We ran PET-OMat-S (machine-learned potential) on the (010) facet of dihafnium nitride (Hf₂N) [Pnnm, No. 58] (film thickness 10.9 Å) and found that its surface energy is 2.13 J m⁻². We ran r2SCAN on Ac₂PH₂Br [P3̄m1, No. 164] and found that its computed largest E_g near the Fermi energy is 1.953 eV and its computed ε(lowest unoccupied) − ε(highest occupied) is 1.953 eV. When Pt substituting for Co (site 5 of 8) in Co₈NiAg [P3m1, No. 156] (doped with 12.5% platinum) is calculated with r2SCAN, the density of states within about 0.4 eV of the Fermi energy is 0.746 states/eV per atom, the near-E_F spin polarization is -63.06 %, the total spin magnetic moment of the cell is 13.85 Bohr magnetons and the largest on-site spin moment is 2.074 Bohr magnetons. We ran SevenNet-l3i5 (machine-learned potential) on the (100) surface of Hf2ZrN [Cmmm] (4.8 Å film) and found that its surface energy is 0.72 J m⁻². When Bi substituting for Sn (site 2 of 4) in TaSn4S6Se4 [P3m1] (1 in 12) is calculated with HSE06+D3(BJ), the substitution energy is 1.64 eV. When the (010) facet of SrSnS₂ [P2₁/m, No. 11] (film thickness 4.1 Å) is calculated with HSE06, the electron affinity χ is 2.25 eV. When In substituting for Pd (next to 3 Al and 8 Mg) in Mg₄Pd₂GaAl [P6̄m2, No. 187] (1-in-8 replacement) is calculated with vdW-DF3-opt2 (remark: doubtful), the density of states within about 0.4 eV of the Fermi energy is 0.253 states/eV per atom. We ran PBEsol on Y substituting for Ti in TiCoSi [P31m, No. 157] (1-in-9 replacement) and found that its substitution energy is 1.29 eV. When the neutral In vacancy (next to 12 Cu and 4 In) in Cu₈In₃Sn [Cm, No. 8] (36-atom cell, μ_i = μ_i(pure element)) is calculated with PBEsol, the defect formation enthalpy ΔH_f is 0.73 eV. When the (100) facet of NaMg₂AlS₄ [I4̄2m, No. 121] (film thickness 9.0 Å) is calculated with PBEsol, the electron affinity χ is 3.96 eV. We ran r2SCAN on the (101) surface of Sr2Sb2Te [I4/mmm] (4.2 Å film) and found that its surface energy is 0.36 J m⁻². When a neutral O interstitial in V₃P [Pm3̄n, No. 223] (supercell size: 32 atoms) is calculated with PBEsol (remark: doubtful: the average over energy may be far from the value at the Fermi level itself, and can even change the other way), the density of states within about 0.4 eV of the Fermi energy is 0.621 states/eV per atom. When the (100) facet of TaW₄ [I4/m, No. 87] (film thickness 10.7 Å) is calculated with PBEsol, the surface energy is 3.92 J m⁻². When Ir substituting for Pd in palladium(IV) fluoride (PdF₄) [I4₁md, No. 109] (1-in-8 replacement) is calculated with PBEsol (remark: doubtful), the computed largest E_g near the Fermi energy is 0.332 eV. When Rh substituting for Co (site 1 of 2) in RuCo4Cu9 [P-6m2] (8.33% Rh) is calculated with PBEsol, the cell parameter a is 2.510 Å, the cell parameter along the c axis is 29.27 Å, the average distance from the dopant site to its 12 nearest neighbors is 2.539 Å and the change in average atomic volume is 0.836 %. When the (100) facet of SrCuSF [P4/nmm, No. 129] (film thickness 13.6 Å) is calculated with HISS (remark: doubtful: it includes the strain energy of another functional's geometry), the surface energy is 0.69 J m⁻². When the (110) surface of FeNi5 [P4/mmm] (6.9 Å film) is calculated with WC (remark: doubtful: it includes the strain energy of another functional's geometry), the surface energy is 2.63 J m⁻². We ran LDA on Pb substituting for Bi in SrBi₂Al₂O₇ [R32, No. 155] (1-in-8 replacement) and found that its total spin magnetic moment of the cell is 1 Bohr magnetons and its largest on-site spin moment is 0.252 Bohr magnetons. When a two-dimensional crystal of CaTlTeI [R3m, No. 160] (3L) is calculated with HSE06 (remark: doubtful), the work function is 6.33 eV. When Ga substituting for Zn in ZnPbF₆ [R3̄, No. 148] (1-in-4 replacement) is calculated with LDA, the computed largest E_g near the Fermi energy is 2.885 eV and the computed ε(lowest unoccupied) − ε(highest occupied) is 0.000 eV. We ran PBEsol on Be₂HgZnS₄ [Cm, No. 8] (remark: without LO-TO splitting) and found that its maximum zone-center phonon frequency (no LO-TO splitting) is 579 cm⁻¹. When the (110) facet of CoNi₅ [P4/mmm, No. 123] (film thickness 5.2 Å) is calculated with r2SCAN+SOC (remark: doubtful: it includes the strain energy of another functional's geometry), the surface energy is 2.55 J m⁻². We ran optB86b-vdW on Y₅NiPb₃ [P6₃/mcm, No. 193] and found that its density of states within about 0.4 eV of the Fermi energy is 0.762 states/eV per atom. When YLuSi2 [Pm] is calculated with AM05, the density of states within about 0.4 eV of the Fermi energy is 0.510 states/eV per atom. We ran HSE06 on the (110) facet of BaSnNb₂O₈ [C2/m, No. 12] (film thickness 10.0 Å) and found that its VBM depth below vacuum is 7.62 eV. When the (100) facet of Pt₃Au₂Cu₄ [C2/m, No. 12] (film thickness 12.0 Å) is calculated with r2SCAN, the work function is 4.83 eV. We ran r2SCAN on FeAuSb₄ [P2₁/c, No. 14] and found that its ΔH_f is 0.07 eV/atom. We ran MACE-MPA-0 (machine-learned potential) on Zr₄Ti₂NbN₇ [R3̄m, No. 166] and found that its bulk elastic modulus is 262 GPa. We ran r2SCAN on the (100) surface of BaMg2AuAg [I4mm] (4.5 Å film) and found that its mean NN distance is 2.812 Å, its slab thickness between the outermost nuclei is 2.707 Å and its smallest interatomic separation is 2.658 Å. We ran GW (G0W0 from HSE06) on CsRbTe [P4/nmm, No. 129] and found that its computed bandgap energy is 3.35 eV. We ran PBEsol on AcCdPO [P4/nmm] and found that its directionally averaged hole effective mass (harmonic mean) is 0.312 m_0. We ran PBEsol on CoNi₂Al₄ [C2/m, No. 12] and found that its density of states within about 0.2 eV of the Fermi energy is 0.361 states/eV per atom.